* the reaction cymene* + O* → cyclo[C(C(CH3)2)CHCHC(CH3)CHCH]* + OH* on Ru(0001), cymene: p-cymene: r2SCAN+rVV10//rev-vdW-DF2 (remark: not checked against measurements) ΔE<sub>r</sub> (each adsorbed species calculated separately) 0.08 eV